Computed values

hexagonal Nb₄GeC₂Sb (space group P6̄m2, no. 187) | r2SCAN+SOC (remark: doubtful: it includes the strain energy of another functional's geometry) | formation energy -0.56 eV atom⁻¹
rhombohedral AuCrTe₂ (gold chromium telluride) (space group R3̄m, no. 166), (101̄0) slab, 10.3 Å thick film | HSE12s | maximum local spin moment 4.058 μ_B
monoclinic KLaZr₂O₆ (potassium lanthanum zirconium oxide) (space group C2/m, no. 12) | DFT (PBEsol) | volume per atom 18.7 A^3/atom
monoclinic Si₃Ge₂Sn (space group Cm, no. 8) | r2SCAN meta-GGA | electron band mass 0.22 m0
rhombohedral Zn₇S₄Te₃ (space group R3m, no. 160), I replacing Te (site 1 of 3), 1 out of 9 | r2SCAN meta-GGA | cell length a 4.052 Å | cell parameter along the c axis 69.73 Å | average nearest-neighbor distance at the 4-coordinate dopant site 2.830 Å | relative change in volume per atom 1.468 %
ZrSeTe, sheet | DFT-LDA | work function 5.15 eV
intermetallic Fe₄PtNi, (110)-oriented film, approximately 8 Å thick, indexed in the ordered unit cell, with Cu on the outermost Fe sites | PBEsol+DMFT | highest long-lived on-site d-electron moment in the paramagnetic (PM) phase 2.441 μ_B | maximum instantaneous local moment of a d shell 2.703 μ_B
trigonal Li₂WF₆ (lithium tungsten fluoride) (space group P3̄1m, no. 162), neutral O interstitial, 27-site supercell | rVV10 | density of electronic states g(E) within roughly 0.4 eV on either side of the Fermi level 0.584 states/eV per atom